vdW-DF3-opt2 predicts that hexagonal AsRbZn [P-6m2] (lattice fixed to that of KZnAs) has a calculated band gap of 0.4 eV. MACE-MPA-0 (machine-learned potential) predicts that orthorhombic AgLiSe [Cmme] has a lowest optical phonon at the zone centre (negative if imaginary) of 25.61 cm⁻¹. HSE06+D3 predicts that CaAgSeI [R-3m] (on the lattice of CaAgTeI) has a mean distance to the nearest neighbour of 2.902 Å and a mean distance from the Se site to its 7 nearest neighbours of 2.903 Å. GGA-PBEsol gives rhombohedral CGe6Si [R3m] (under uniaxial strain of +0.5% in the [0001] direction) (remark: without LO-TO splitting) a highest zone-center phonon frequency of 722 cm-1.